First-principles data

[r2SCAN] AlCoF6 in R-3: formation enthalpy = -2.96 eV/atom
[r2SCAN] GaN in R3m, -0.8% biaxial strain in the (0001) plane: strain component in the direction normal to (0001) = 0.360 %
[optB86b-vdW] Pb4CdSTe4 in #166: calculated E_g (direct) = 0.688 eV
[PBEsol] RbNa4CuO2Se in #123: formation enthalpy = -1.06 eV/atom